Simulation summary

At the r2SCAN ΔSCF on r2SCAN+rVV10 geometries level, an F atom (bonded to Ru of the surface; one of 3 alike) of reacted ClF3 (split into Cl (on Ru) and 3 × F (on Ru)) on Ru(0001) surface with a 1/4 ML p(2×2) oxygen adlayer in hcp hollow sites (θ = 0.99 nm⁻²) (remark: not checked against measurements; other products may be lower) shows a F 1s binding energy plus the adsorbate-free surface's work function, minus the mean 1s binding energy of the inequivalent F atoms bonded to Cl in gaseous ClF3 of -5.98 eV, an initial-state part of the F 1s shift (relative to F bonded to Cl in gaseous ClF3, the mean over its unlike such atoms, after adding the adsorbate-free surface's work function) of -2.59 eV and a final-state (screening) part of the F 1s shift (relative to F bonded to Cl in gaseous ClF3, the mean over its unlike such atoms, after adding the adsorbate-free surface's work function) of -3.39 eV.
According to r2SCAN ΔSCF on r2SCAN+rVV10 geometries, an F atom (bonded to Mo; one of 4 alike) of intact adsorbed MoF6 on Ir(111)-(2×2) with 0.25 ML of O in fcc sites (θ = 0.98 nm⁻²) (remark: not checked against measurements; partly dissociated, with a bond stretched by over 18%; a bond of the surface opens) has a F 1s BE shift (after adding the work function of the surface without adsorbates, reference: F attached to Mo in MoF6 vapor) of -4.50 eV, an initial-state contribution to the F 1s core-level shift relative to F bonded to Mo in gas-phase MoF6, with the work function of the adsorbate-free surface added of -2.26 eV and a final-state contribution to the F 1s core-level shift relative to F bonded to Mo in gas-phase MoF6, with the work function of the adsorbate-free surface added of -2.24 eV.
According to r2SCAN ΔSCF on r2SCAN+rVV10 geometries, an F atom (in C5HF6O2, which has no bond to the surface; bonded to C; one of 6 alike) of reacted hexafluoroacetylacetone (enol) (split into C5HF6O2 (with no bond to the surface) and H (on N)) on AlN(0001), with NH2 on three in four of the top Al atoms and NH3 on the rest (coverage 1.00 per nm²) (remark: not checked against measurements; the slab has an unscreened polarization field; other products may be lower) has a F 1s binding energy shift relative to F bonded to C in gas-phase hexafluoroacetylacetone (1.34 Å from its heavy neighbor) of -2.66 eV, an initial-state part of the F 1s shift (relative to F bonded to C in gaseous Hhfac, 1.34 Å from its heavy neighbour) of -1.79 eV and a final-state (screening) part of the F 1s shift (relative to F bonded to C in gaseous Hhfac, 1.34 Å from its heavy neighbour) of -0.87 eV.
At the HSE06 ΔSCF on r2SCAN+rVV10 geometries level, an F atom (bonded to Hf of the surface) of reacted CF2 (split into CHF (with H from the slab, on O) and F (on Hf)) on hydroxylated monoclinic HfO2(-111) surface (2.3 terminal OH/nm², 2.3 bridging OH/nm²) (θ = 0.76 nm⁻²) (remark: not checked against measurements; other products may be lower) shows a F 1s binding energy shift relative to F bonded to C in gas-phase CF2 of -6.21 eV.
According to PBEsol ΔSCF on r2SCAN+rVV10 geometries, an F atom (in F3W; bonded to W; accepting an H bond from O; one of 3 alike) of the adsorbed product of the step O-H* + (O)2WF4* → (O)3WF3* + HF (earlier: WF6 binds at O-H and loses F as HF, then the grafted group loses F as HF to another O-H) on amorphous SiO2 bearing 4.1 OH groups per square nanometer (θ = 0.69 nm⁻²) (remark: not checked against measurements; one small patch, and a learned potential made the glass; the surface is metastable, as it has a lower form; the product may have lower forms) has a F 1s binding energy shift relative to F bonded to W in gas-phase WF6 of -1.82 eV.
At the PBEsol ΔSCF on r2SCAN+rVV10 geometries level, an F atom (in CF2; bonded to C; one of 2 alike) of reacted CF3 (split into CF2 (on Si) and F (on Si)) on clean NiSi(010) surface (indexed in Pnma with b as the shortest axis) (θ = 0.89 nm⁻²) (remark: not checked against measurements; the thin slab distorts; the surface is metastable, as it has a lower form; other products may be lower) shows a F 1s BE shift (after adding the work function of the surface without adsorbates, reference: F attached to H in HF vapor) of -3.61 eV.
According to PBEsol ΔSCF on r2SCAN+rVV10 geometries, an F atom (in F2Si; bonded to Si; one of 2 alike) of reacted SiF2 (turned into F2H2NSi (with NH2 from the slab, on Si)) on β-Si3N4(0001) with 6.0 NH2 and 6.0 NH per nm² (coverage 0.67 per nm²) (remark: not checked against measurements; other products may be lower) has a F 1s binding energy shift relative to F bonded to Si in gas-phase SiF2 of -3.07 eV.
According to PBEsol ΔSCF on r2SCAN+rVV10 geometries, an F atom (in F4HOW; bonded to W; accepting an H bond from O; one of 4 alike) of the adsorbed product of the step O-WF5* + H2O → O-WF4(OH)* + HF (earlier: WF6 binds at O-H and loses F as HF) on amorphous InGaZnO4 bearing 6.9 OH groups per square nanometer (θ = 0.86 nm⁻²) (remark: not checked against measurements; one small patch, and a learned potential made the glass; the surface is metastable, as it has a lower form; the product may have lower forms) has a F 1s binding energy shift relative to F bonded to W in gas-phase WF6 of -3.52 eV.
According to r2SCAN ΔSCF on r2SCAN+rVV10 geometries, an F atom (bonded to Si, and to Al of the surface; F-Si 1.89 Å, F-surface Al 1.76 Å) of intact adsorbed SiF4 on pristine α-Al2O3(0001) (θ = 0.73 nm⁻²) (remark: not checked against measurements; partly dissociated, with a bond stretched by over 18%; a bond of the surface opens) has a F 1s binding energy shift relative to F bonded to Si in gas-phase SiF4 of -2.42 eV, a F 1s XPS shift due to initial-state effects, relative to Si-bound F in SiF4 vapor of -0.78 eV and a final-state contribution to the F 1s core-level shift relative to F bonded to Si in gas-phase SiF4 of -1.64 eV.
According to HSE06 ΔSCF on r2SCAN+rVV10 geometries, an F atom (in C4F5; bonded to C; F-C 1.36 Å) of reacted hexafluorobutadiene (split into C4F5 (on Si) and F (on Si)) on Si(100)-(2×1) with two H atoms per dimer, one at each end (θ = 0.85 nm⁻²) (remark: not checked against measurements; other products may be lower) has a F 1s XPS peak shift on the binding-energy scale (zero at F bonded to C in gas-phase C4F6, with its heavy neighbor 1.35 Å away) of -1.99 eV.
At the PBEsol ΔSCF on r2SCAN+rVV10 geometries level, an F atom (bonded to Ta of the surface; F-surface Ta 1.91 Å; one of 2 alike) of reacted NF3 (split into N (on Ta) and 3 × F (on Ta)) on bare, distorted (100) surface of cubic TaN (θ = 0.65 nm⁻²) (remark: not checked against measurements; the thin slab distorts; the surface is metastable, as it has a lower form; the slab is probably too thin, so it may be 0.4 eV off; other products may be lower) shows a F 1s BE shift (after adding the work function of the surface without adsorbates, reference: F attached to N in NF3 vapor) of -7.16 eV.
At the PBEsol ΔSCF on r2SCAN+rVV10 geometries level, an F atom (bonded to Rh of the surface; one of 2 alike) of reacted SF6 (split into F3S (on Rh) and 3 × F (on Rh)) on clean Rh(111) (θ = 1.01 nm⁻²) (remark: not checked against measurements; other products may be lower) shows a F 1s BE shift (after adding the work function of the surface without adsorbates, reference: F attached to S in SF6 vapor) of -6.59 eV.
According to HSE06 ΔSCF on r2SCAN geometries, the F–F complex (FN–FN) in GaN (charge +2, atom: F with 3 Ga at 2.03 to 2.11 Å, 1 N at 2.51 Å and 1 F at 2.53 Å, part of the defect) (remark: such values missed their lab check, which had only other elements) has a F 1s binding energy minus that of fluorine substituting for nitrogen in charge state +2 of -0.99 eV.
At the PBEsol ΔSCF on r2SCAN+rVV10 geometries level, an F atom (bonded to 3 Cu of the surface; one of 2 alike) of reacted F2 (split into 2 × F (on Cu)) on clean Cu(111) (θ = 1.14 nm⁻²) (remark: not checked against measurements; other products may be lower) shows a F 1s binding energy shift relative to F bonded to F in gas-phase F2, after adding the work function of the adsorbate-free surface of -8.80 eV.
According to r2SCAN ΔSCF on r2SCAN+rVV10 geometries, an F atom (in F3Si; bonded to Si; one of 3 alike) of reacted SiF4 (split into F3Si (on Co) and F (on Si)) on bare CoSi2(111) slab whose topmost trilayer is Si–Co–Si (θ = 0.91 nm⁻²) (remark: not checked against measurements; other products may be lower) has a F 1s BE shift (after adding the work function of the surface without adsorbates, reference: F attached to Si in SiF4 vapor) of -4.22 eV, an initial-state contribution to the F 1s core-level shift relative to F bonded to Si in gas-phase SiF4, with the work function of the adsorbate-free surface added of -1.43 eV and a final-state contribution to the F 1s core-level shift relative to F bonded to Si in gas-phase SiF4, with the work function of the adsorbate-free surface added of -2.79 eV.
According to PBEsol ΔSCF on r2SCAN geometries, F on O's site next to interstitial H in Si2N2O in Cmc21 (charge -2, atom: F with 1 Si at 1.75 Å, part of the defect) (remark: such values missed their lab check, which had only other elements) has a F 1s binding energy minus that of fluorine substituting for oxygen in charge state +1 of -6.46 eV.
According to r2SCAN ΔSCF on r2SCAN+rVV10 geometries, an F atom (in F3Si; bonded to Si) of reacted SiF4 (split into F3Si (on W) and F (on W)) on clean W(110) (θ = 0.88 nm⁻²) (remark: not checked against measurements; other products may be lower) has a F 1s BE shift (after adding the work function of the surface without adsorbates, reference: F attached to Si in SiF4 vapor) of -3.81 eV, an initial-state contribution to the F 1s core-level shift relative to F bonded to Si in gas-phase SiF4, with the work function of the adsorbate-free surface added of -0.96 eV and a final-state contribution to the F 1s core-level shift relative to F bonded to Si in gas-phase SiF4, with the work function of the adsorbate-free surface added of -2.85 eV.
According to r2SCAN ΔSCF on r2SCAN+rVV10 geometries, an F atom (in F5Mo; bonded to Mo, and to Co of the surface; F-Mo 1.94 Å, F-surface Co 2.10 Å; one of 2 alike) of reacted MoF6 (split into F5Mo (on Co) and F (on Co)) on bare Co(0001) (coverage 1.19 per nm²) (remark: not checked against measurements; other products may be lower) has a F 1s BE shift (after adding the work function of the surface without adsorbates, reference: F attached to Mo in MoF6 vapor) of -4.09 eV, an initial-state contribution to the F 1s core-level shift relative to F bonded to Mo in gas-phase MoF6, with the work function of the adsorbate-free surface added of -1.17 eV and a final-state contribution to the F 1s core-level shift relative to F bonded to Mo in gas-phase MoF6, with the work function of the adsorbate-free surface added of -2.92 eV.
According to PBEsol ΔSCF on r2SCAN+rVV10 geometries, an F atom (bonded to Hf) of intact adsorbed HfF4 on (0001)-oriented 4H-SiC with a single OH attached to every outermost silicon atom (θ = 1.02 nm⁻²) (remark: not checked against measurements; an idealized termination) has a F 1s binding energy shift relative to F bonded to Hf in gas-phase HfF4 of -3.83 eV.
At the PBEsol ΔSCF on r2SCAN+rVV10 geometries level, an F atom (in F3Si; bonded to Si, and to Mo of the surface; one of 2 alike) of reacted SiF4 (split into F3Si (on Mo) and F (on Mo)) on clean Mo(110) (θ = 0.89 nm⁻²) (remark: not checked against measurements; other products may be lower) shows a F 1s BE shift (after adding the work function of the surface without adsorbates, reference: F attached to Si in SiF4 vapor) of -4.04 eV.
At the r2SCAN ΔSCF level, the F–F complex (F_i–F_O) in monoclinic ZrO2 in P2_1/c, no. 14 (charge 0, on the O site with 3 Zr at 2.05 to 2.16 Å, atom: F with 3 Zr at 2.20 to 2.35 Å, 1 F at 2.24 Å and 5 O at 2.39 to 2.63 Å, part of the defect) (remark: such values missed their lab check, which had only other elements) shows a F 1s binding energy minus that of fluorine substituting for oxygen in charge state +1 of -1.03 eV, an initial-state F 1s binding-energy shift with respect to the F_O defect with charge +1 of -0.93 eV and a F 1s XPS shift due to final-state effects (referenced to fluorine substituting for oxygen in the +1 charge state) of -0.10 eV.
At the PBEsol ΔSCF on r2SCAN geometries level, the Ga–F complex (GaHf–FO) in HfZrO4 in Pc, no. 7 (polar orthorhombic phase, Hf and Zr in alternate (001) planes, charge 0, on the O site with 2 Hf at 2.04 to 2.13 Å and 1 Zr at 2.17 Å, atom: F with 1 Hf at 2.07 Å, 1 Zr at 2.21 Å, 1 Ga at 2.42 Å and 3 O at 2.47 to 2.66 Å, part of the defect) (remark: such values missed their lab check, which had only other elements) shows a F 1s binding energy minus that of fluorine substituting for oxygen in charge state +1 of -0.59 eV.
According to r2SCAN ΔSCF on r2SCAN+rVV10 geometries, an F atom (in F5W; bonded to W, and to Al of the surface; F-W 2.12 Å, F-surface Al 1.83 Å) of reacted WF6 (split into F5W (on Al and Ni) and F (on Al)) on bare NiAl(110) (coverage 1.08 per nm²) (remark: not checked against measurements; other products may be lower) has a F 1s BE shift (after adding the work function of the surface without adsorbates, reference: F attached to W in WF6 vapor) of -3.58 eV, an initial-state contribution to the F 1s core-level shift relative to F bonded to W in gas-phase WF6, with the work function of the adsorbate-free surface added of -1.17 eV and a final-state contribution to the F 1s core-level shift relative to F bonded to W in gas-phase WF6, with the work function of the adsorbate-free surface added of -2.41 eV.